DFT results

With DFT-PBE, we obtain for Ag2Pt3Ru5 (Cmmm) a density of states within about 0.2 eV of the Fermi level of 1.461 states/eV per atom, a spin polarisation near the Fermi level of 0.22 % and a largest spin moment on one atom of 0.355 μB.
Calculations on Ti2Ru4IrAl3 (P4mm) with DFT-r2SCAN yield a density of states within about 0.2 eV of the Fermi level of 0.453 states/eV per atom.
Calculations on Ac4Ge2HgLi (R-3m) with optB86b-vdW yield a density of states within about 0.2 eV of the Fermi level of 0.981 states/eV per atom.
With DFT (LDA), we obtain for hcp Re (P63/mmc) (biaxial ε_∥ = +2%, (11-20) plane) a density of states within about 0.2 eV of the Fermi level of 0.830 states/eV per atom.
With DFT-r2SCAN, we obtain for TaW6 (C2/m) (biaxial ε_∥ = -3.6%, (001) plane) (remark: doubtful: the k-mesh, or the interpolation on it, may be too coarse) a density of states within about 0.2 eV of the Fermi level of 0.375 states/eV per atom.
With DFT-PBEsol, we obtain for Co3Fe2Ni3 (P4mm) (biaxial ε_∥ = +3%, (110) plane) a density of states within about 0.2 eV of the Fermi level of 0.867 states/eV per atom, a spin polarisation near the Fermi level of -61.58 %, a largest spin moment on one atom of 2.732 μB, an energy relative to the unstrained cell of 23.76 meV/atom and a mean in-plane stress, positive in tension of 11.69 GPa.
Calculations on Ag2AuBi2 (Cmce) with DFT-PBE yield a density of states within about 0.2 eV of the Fermi level of 0.401 states/eV per atom.
Calculations on Cs2CuF4 (I4/mmm) with DFT-PBE yield a density of states within about 0.2 eV of the Fermi level of 0.146 states/eV per atom, a spin polarisation near the Fermi level of -98.85 % and a largest spin moment on one atom of 0.710 μB.